Computed values

Crystal; Space group; Case; Functional; Result
Ra2GeS4; #62; -; r2SCAN+rVV10; net moment 0.00 μB per atom
Al4BaO7; #15; (110) slab; r²SCAN; surface energy 1.42 J/m²